an O vacancy with 2 added H atoms near the amorphous Al2O3/bixbyite In2O3(001) interface (at a depth of 0.1 Å in amorphous Al2O3 from interface 1) was studied in HISS (remark: one site in one model; one charge is only metastable; the passivant doesn't stay bonded at the defect; its depth differs with its charge; the same calculation in HSE06 missed its lab check), where its position of the +2/+1 defect level above the bixbyite In2O3 valence band maximum equals 6.83 eV and its position of the +2/0 defect level above the bixbyite In2O3 valence band maximum equals 4.21 eV.